Calculated properties

compound & symmetry & system & functional & remark & result \\
\hline
OH-terminated α-cristobalite SiO$_{2}$(101) with 4.9 single Si-OH groups per nm² & - & band of the rock of CH3 bonded to Si (the 3rd highest in wavenumber of 4 such; one mode per cell) at the reacting site after the step O-H* + SiMe3Cl → O-SiMe2Cl* + CH4, in-plane cell area of 1.6 nm² & r2SCAN+rVV10 & not checked against measurements; the product may have lower forms & infrared band strength per cell for out-of-plane polarisation 0.2 km/mol \\
amorphous multicomponent oxide with In, Ga and Zn cations in a mole ratio of 5:1:6 & - & Zn atom (neighbours O at 1.98, 1.99 and 2.04 Å; H at 1.72 Å; nearest metal Zn at 2.95 Å; 1.72 Å from the defect) at an O vacancy holding one H (charge 0; as H on metal; the missing O was bonded to 1 In, 1 Ga and 2 Zn; nearest metals Ga at 1.6 Å, In at 2.0 Å, Zn at 2.6 Å, Zn at 2.7 Å and Zn at 2.7 Å) & LAK on r2SCAN geometries & not checked against measurements; a learned potential made the glass; it may ionize in a larger cell; the isotropic part lacks core polarization; this form is never the stable one in HSE06 & isotropic part of the ⁶⁷Zn hyperfine interaction 31.4 MHz; principal ⁶⁷Zn HFCC (smallest in magnitude) 28.9 MHz; intermediate-magnitude ⁶⁷Zn A-tensor principal component 29.2 MHz; ⁶⁷Zn hyperfine tensor eigenvalue of greatest magnitude 36.1 MHz \\
outward diffusion of H at the Si/Ti-terminated C54-TiSi2(131) surface & - & axes a < b < c, the most weakly bound atom of an adsorbed layer of 9.5 H atoms/nm² (7 per cell), with the others left on the surface, from its most stable site 2.15 to 4.3 Å deep to that up to 2.15 Å deep, no tunneling & BEEF-vdW + harmonic transition-state theory on rescaled rev-vdW-DF2 geometries and vibrations & not checked against measurements & decimal logarithm of the rate constant k in reciprocal seconds at 200 °C 8.0; decimal logarithm of the rate constant k in reciprocal seconds at 300 °C 8.9; decimal logarithm of the rate constant k in reciprocal seconds at 400 °C 9.5 \\
amorphous multicomponent oxide with In, Ga and Zn cations in a mole ratio of 4:1:1 & - & O atom (neighbours Ga at 1.93 Å (which has 4 O), In at 2.11 Å (5 O), In at 2.13 Å (5 O), In at 2.24 Å (6 O)), quenched sample no. 5, free of defects & LAK ΔSCF on r2SCAN geometries & not checked against measurements; a learned potential made the glass & O 1s XPS binding energy shift vs. the mean over O atoms in the defect-free film 0.93 eV \\
wz-AlN:Zn,Ge with 25% Zn and 25% Ge as percentages of all cation sites & - & zero pressure, single Al$_{24}$Zn$_{12}$Ge$_{12}$N$_{48}$ SQS realization, uniform (no nucleation or domain walls) switching through the layered hexagonal structure & HSE06 on r2SCAN+rVV10 geometries & not checked against measurements & polarisation switching barrier 376.9 meV per formula unit \\
unsupported (0001) nanosheet of 6 cation layers taken from the wurtzite polymorph of ZnO (P6_3mc) & - & (2×2) surface cell of 36 Å², F⁻ added to the positive face and H⁺ to the negative face, 3 of each & r2SCAN+rVV10 & not checked against measurements & normalised mid-film polar displacement δ/δ$_{bulk}$ along the bulk displacement direction 115 %; magnitude of the in-plane relative cation–anion displacement in the middle of the slab 0.000 angstrom; polar displacement of cations relative to anions at the film center, toward the positive surface 0.718 angstrom \\
a Si vacancy near the interface of Hf0.5Zr0.5O2/SiO2 on Si(001) & - & 1.7 Å into the Si from interface 1, the upper (001) face of Si against SiO2, at a site bonded to 4 Si & DFT-r2SCAN & one site in one model; shallow levels aren't counted; includes a wider rearrangement of the stack & stable charge state throughout the Si band gap 0.00 e \\
gas-phase ligand exchange SiH3N(CH3)2 + SiH(CH3)3 → SiH4 + Si(CH3)3(N(CH3)2) & - & - & ωB97X-D3(BJ) & - & length of the newly formed Si–H bond in the first product 1.48 angstrom; MBO of the newly formed Si–H bond in product 1 0.96; Hirshfeld charge of Si in the first product 0.29 e; distance between the newly bonded Si and N atoms in the second product 1.74 angstrom; MBO(Si–N) for the new bond in the second product 1.07; partial atomic charge of silicon in the second product (Hirshfeld method) 0.41 e \\
4H-SiC & #186 & Sc–Be defect pair (Sc$_\text{Si}$–Be$_\text{Si}$), 4H polytype, charge -1, on the Si site with 4 C at 1.88 to 1.89 Å, atom: C with 1 Be at 1.77 Å, 2 Si at 1.87 to 1.88 Å and 1 Sc at 2.21 Å, 1.8 Å from the defect & HSE06 ΔSCF on r2SCAN geometries & such values missed their lab check; HSE06 may give another structure & C 1s BE shift referenced to the same crystallographic site in the pristine host -0.46 eV; C 1s BE shift referenced to the mean over C sites in the pristine host -0.49 eV \\
clean (111) surface of bixbyite In$_{2}$O$_{3}$ & - & ligand transfer O* + TaF5 → O-TaF4* + F*, which hands F to a top In atom (originally bonded to 5 O), surface area of 1.78 nm² per cell & r2SCAN+rVV10 & the ligand ends on another atom & r(F-In) in the product, atoms meant to bond 3.60 angstrom; bond distance of the new Ta–O bond in the final state 2.03 angstrom \\
MgZn$_{7}$Se$_{8}$ & #216 & substitutional P impurity at the Se site (P$_\text{Se}$), ordered alloy, 16e Wyckoff site, mixed Zn3Mg1 coordination shell, average bond length 2.47 Å & DFT-HSE06 & a lower state may be missing; the host's gap may be too narrow; not checked against measurements & (1+/0) thermodynamic transition level above the valence band edge 0.20 eV; (1+/0) thermodynamic transition level below the conduction band edge 2.30 eV; (0/1-) thermodynamic transition level above the valence band edge 0.69 eV; (0/1-) thermodynamic transition level below the conduction band edge 1.81 eV \\
the gas-phase protolysis InCl3 + CH3C(O)OH → In(CH3C(O)O)Cl2 + HCl & - & - & CCSD(T)//ωB97X-D3(BJ) & the same calculation in ωB97M-V missed its lab check on activation energies; its basis overbinds saddles with such heavy atoms, so the barrier is probably too low & enthalpy barrier at 298 K with respect to the free reactants on the singlet potential energy surface -18.4 kJ mol⁻¹ \\
Ti$_{2}$N & #136 & Na interstitial migration & DFT-r2SCAN & - & transition-state sodium magnetic moment 0 μ_B; relaxation volume at the saddle point 11.0 Å^3; shortest Na-Ti interatomic distance at the saddle point 2.27 angstrom; shortest Na-N interatomic distance at the saddle point 2.42 angstrom \\
W & Im-3m & ordered alloy with Ta on 1 of 16 W sites, neutral W15Ta cell of symmetry Pm-3m, in tension along [100], other stresses relaxed & DFT-r2SCAN & - & true tensile stress σ at ε = 15% 32.5 GPa; true tensile stress σ at ε = 17.5% 32.7 GPa; true tensile stress σ at ε = 18.8% 32.3 GPa; true tensile stress σ at ε = 20% 31.2 GPa \\
O_i near the SiO$_{2}$/Al$_{0.25}$Ga$_{0.75}$N interface, both polar faces of Al$_{0.25}$Ga$_{0.75}$N & - & 5.1 Å into the Al0.25Ga0.75N from interface 2, the N face, (000-1), of Al0.25Ga0.75N against SiO2, bonded to 2 Al + 2 Ga at charge +2, bonded to 3 Al at charge -2, Fermi level at the VBM of Al0.25Ga0.75N, against O2 molecules & HISS & one site in one model; includes a wider rearrangement of the stack; the defect moves or rebonds away from this site; not checked against measurements & defect formation energy in charge state +2 -2.77 eV; defect formation energy in charge state +1 -1.30 eV \\
Ni$_{2}$Si & #62 & P interstitial migration, in its stable configuration P displaces Si and occupies its site, along [010], where diffusion is fastest, P2 pressure of 1 bar, dilute limit assumed, compound formation neglected & PBEsol + harmonic transition-state theory on rescaled r2SCAN geometries and vibrations & not checked against measurements; the lowest interstitial has a host atom off its site, which may take a high barrier to reach; in the undisturbed crystal it would dissolve less, bind to vacancies more strongly and perhaps move faster; the small cell strains the saddle, raising its energy; reaching this path from the most stable site may cost more & common logarithm of the permeability coefficient in atoms per metre per second at 100 °C -21.8; common logarithm of the permeability coefficient in atoms per metre per second at 400 °C -4.3; common logarithm of the permeability coefficient in atoms per metre per second at 800 °C 4.0 \\
freestanding Hf$_{0.5}$Zr$_{0.5}$O$_{2}$ membrane with (100) faces and 8 cation layers, derived from the tetragonal P42/nmc polymorph & - & 3.6 × 3.6 × 5.2 Å cell setting, Hf/Zr ordered in alternate layers, 1 O removed per 37 Å² of each surface and 2 Cl added per atom removed & one-shot HSE06 on r2SCAN+rVV10 orbitals and geometries & not checked against measurements; the k-mesh can miss a band edge & depth of the bulk conduction band minimum below the mean vacuum level of the two faces 3.69 eV \\
Re & #194 & freestanding 1.9 nm (10$\bar{1}$1) film, 18-atomic-layer slab, Re-terminated on both sides with an unrelaxed first interlayer spacing of 0.35 Å & PBEsol on rescaled r2SCAN geometries & - & density of states at the Fermi level 0.849 states/(eV atom) \\
second transition state in the aqueous cleavage of the B-O bond of B(OH)2-OSi(OH)3 (a cluster model of borosilicate glass) by HF & - & 6 further explicit waters, etchant at 1 mol/L, associative path; at this point: H transfer & B3LYP-D4/C-PCM & - & B-O bond distance (bond to the leaving group) 1.550 angstrom; abs(ν$_{imag}$) 559 cm-1 \\
an interstitial H2 molecule in amorphous In-Ga-Zn oxide (In:Ga:Zn = 3:2:1) & - & mean over sites beside voids & DD-PBE0 & a learned potential made the glass; not checked against measurements & lowest single-hop migration barrier of H$_{2}$ in charge state 0 0.91 eV \\
NbSi$_{2}$ & #180 & freestanding 2.2 nm (0001) film, number of atomic layers: 10, T: 300 K, transport axis: [10$\bar{1}$0] & PBEsol on rescaled r2SCAN geometries & not checked against measurements & ballistic electrical conductance per unit transverse length 9.64 G₀/nm; ballistic conductance per unit cross-sectional area 0.341 ×10¹⁵ S/m²; per-area ballistic conductance ratio (G/A)/(G/A)_bulk 0.979; fraction of bulk conductivity at the same constant scattering time 0.681 \\
ZB GaAs & - & vacancy–B defect pair (V$_\text{Ga}$–B$_\text{Ga}$), charge state -1, Cs symmetry & PBEsol at r2SCAN's lattice & - & ⟨d(B–As)⟩ (defect B, 4 neighbors, 64-site cell, 1 k-point) 2.162 angstrom \\
reaction Hf(N(CH3)2)(NH3)(Cp)* → Hf(N(CH3)2)(Cp)* + NH3* on Hf/N-terminated HfN(100) & - & - & rev-vdW-DF2 & - & TS Hf···N distance (bond cleavage) 2.46 angstrom; transition-state imaginary-mode wavenumber with immobile slab atoms, sign dropped 83 cm-1; net Bader charge of the adsorbate at the transition state -0.12 e; ZPE(TS) − ZPE(reactant state) 0.01 eV \\
hydroxylated MgO(111), with 13.1 bridging OH per nm² & - & recoil ejection of H from the surface, kick along the outward normal to the H atom, which has 1 H-O bond to the surface and is outermost, 0.91 nm² cell at 0 K & HSE06 on r2SCAN geometries & not checked against measurements & energy to remove a neutral H atom to infinity without relaxation 5.38 eV \\
monoclinic P21/c Hf$_{0.5}$Zr$_{0.5}$O$_{2}$ co-doped with La (12.5%) and Mo (6.25%) on the cation sublattice & - & 0 GPa, Hf$_{13}$Zr$_{13}$La$_{4}$Mo$_{2}$O$_{64}$ quasirandom supercell, single configuration & r2SCAN+rVV10 & the monoclinic phase is strongly distorted & average QTAIM atomic charge of La 2.16 e; average QTAIM atomic charge of Hf 2.72 e; average QTAIM atomic charge of Zr 2.68 e; average QTAIM atomic charge of Mo 2.89 e; average QTAIM atomic charge of O -1.32 e \\
decomposition of SiCl$_{4}$* to SiCl$_{3}$* + Cl* over silicon-terminated tetragonal MoSi$_{2}$(112) with preadsorbed bromine (6.5 atoms/nm²) & - & in-plane cell area 1.24 nm² & r2SCAN+rVV10//rev-vdW-DF2 & the same calculation in rev-vdW-DF2 missed its lab check on clean surfaces' barriers; the layer has a lower arrangement that the search missed; the surface itself rearranges; the layer rearranges into a higher form than its reference, and a lower one may exist; it binds differently on the clean surface & difference in gas-referenced transition-state energy between the covered and clean surfaces (covered − clean) 1.10 eV \\
Ga$_{7}$AlAs$_{8}$ & #216 & substitutional La impurity at the Al site (La$_\text{Al}$), ordered phase of the alloy & DFT-HSE06 & - & distance between La and its nearest neighbor As in the 0 charge state 2.76 angstrom; distance of the La atom from the lattice site, charge 0 1.10 angstrom \\
amorphous In-Ga-O with In:Ga = 1:5 & - & O atom (of a hydroxyl; neighbours Ga at 1.91 Å (which has 4 O), Ga at 2.03 Å (5 O); H at 1.005 Å; 1.0 Å from the defect) at interstitial H (charge -1; as a hydroxyl; nearest metals Ga at 2.5 Å, Ga at 2.5 Å, Ga at 2.6 Å, Ga at 2.6 Å and Ga at 2.9 Å) & r2SCAN ΔSCF & a learned potential made the glass; metals trap two of the electrons, and in HSE06 such forms are almost never as stable as charge +1; includes a lasting rearrangement of the glass; without the cell's charged background, about 0.2 eV higher per unit of positive charge & O 1s XPS binding energy shift vs. the mean over O atoms in the defect-free film 1.19 eV \\
β-Si$_{3}$N$_{4}$ & #176 & Hf–Ge defect pair (Hf$_\text{Si}$–Ge$_\text{Si}$), spin magnetic moments of 0 and 1 μB in charge states 0 and -1, respectively & HISS & one charge is never the lowest (negative U); the pair isn't bound at some charges & total mass-weighted distortion ΔQ (0/-1) 2.38 amu^½ Å; peak atomic displacement for the 0/-1 charge-state pair 0.14 angstrom \\
bare (110) surface of RuAl & - & ordered monolayer of the phosphonic acid C11H25O3P (R-PO(OH)2 → RPO3H* + ½ H2, R = undecyl), packing density 3.19 molecules/nm², 2 per supercell & BEEF-vdW on rev-vdW-DF2 geometries & this kind of calculation missed its lab check; r2SCAN+rVV10's magnetism here may be an artefact; such changes were mostly too negative & ΔΦ -1.39 eV \\
splitting of surface-bound BHN(C(CH$_{3}$)(NCH$_{3}$))(CH$_{3}$) into surface-bound BN(C(CH$_{3}$)(NCH$_{3}$))(CH$_{3}$) and one hydrogen adatom on the (10$\bar{1}$1) face of ruthenium & - & - & rev-vdW-DF2 & this method missed its lab check & activation energy (E$_{a}$) relative to the adsorbed reactant state 0.08 eV \\
amorphous multicomponent oxide with In, Ga and Zn cations in a mole ratio of 2:1:3 & - & O atom (bonded to 2 In, 1 Ga and 1 Zn at 1.98 to 2.25 Å), quenched sample no. 5, free of defects & HSE06 on r2SCAN geometries & such values missed their lab check; a learned potential made the glass & ¹⁷O quadrupolar coupling constant C_Q -2.30 MHz \\